Compound, Space group, System, Method, Volume [Å³ per atom]
IrPd₂Au₃, C2/m, -1.6% isotropic strain within the (100) plane, PET-OMAD-S (machine-learned potential), 15.4
TiNbGe₂, Cmmm, -, DFT (PBEsol), 16.0